{"formula": "tetragonal Nb₅S₄", "sg": "I4/m", "case": "(1 0 1) surface plane, slab thickness = 9.3 Å", "xc": "hybrid DFT (HSE06)", "remark": "doubtful: it includes the strain energy of another functional's geometry", "γ_surf [J/m2]": 1.55}
{"formula": "monoclinic ScAlGe", "sg": "C2/m", "case": "(1 0 0) surface plane, slab thickness = 12.3 Å", "xc": "hybrid DFT (HSE06)", "remark": "doubtful: it includes the strain energy of another functional's geometry", "γ_surf [J/m2]": 1.05}